At the DFT-PBEsol level, Pt2InP (space group Pmn21) (-2% uniaxial strain along [001]) shows a longest center-to-vertex distance in the P coordination polyhedron of 2.699 Å and an average lateral strain of 0.857 %.